DFT results

Within HSE06, the (110) facet of cubic TaO in Pm-3m (6.9 Å thick) (remark: doubtful: it includes the strain energy of another functional's geometry) is found to have a surface energy of 3.0 J/m².
Within PBEsol, the (110) surface of LaOH in F-43m (9.9 Å film) is found to have a surface energy of 0.8 J/m².
Within HSE06, the (10-11) facet of trigonal Ca3N2 in P-3m1 (8.9 Å thick) is found to have a surface energy of 0.7 J/m².
The (100) facet of monoclinic V2O3 in C2/m (9.9 Å thick) was studied in LDA (remark: doubtful: it includes the strain energy of another functional's geometry), where its surface energy equals 1.1 J/m².
Within r2SCAN, the (110) facet of tetragonal Y2ZnIn in P4/mmm (7.6 Å thick) is found to have a surface energy of 1.1 J/m².
The (001) facet of monoclinic Ba2NbN3 in C2/c (13.1 Å thick) was studied in r2SCAN, where its surface energy equals 0.7 J/m².
Within r2SCAN+rVV10, the (001) facet of orthorhombic NiHfAs2 in Pnma (13.0 Å thick) is found to have a surface energy of 1.6 J/m².
The (10-10) facet of hexagonal Zr6GaBi2 in P-62m (6.6 Å thick) was studied in HSE06 (remark: doubtful: it includes the strain energy of another functional's geometry), where its surface energy equals 1.5 J/m².
Within vdW-DF3-opt1, the (100) surface of TaNi5 in Cmmm (9.0 Å film) (remark: doubtful: it includes the strain energy of another functional's geometry) is found to have a surface energy of 2.8 J/m².
Within SevenNet-l3i5 (machine-learned potential), the (100) surface of ScSeS in P-1 (11.2 Å film) is found to have a surface energy of 0.6 J/m².
Within HSE06, the (110) facet of cubic ScNi2Al in Fm-3m (4.2 Å thick) (remark: doubtful: it includes the strain energy of another functional's geometry) is found to have a surface energy of 1.4 J/m².
The (10-10) surface of FeCo4Pt in P6/mmm (13.8 Å film) was studied in r2SCAN, where its surface energy equals 2.3 J/m².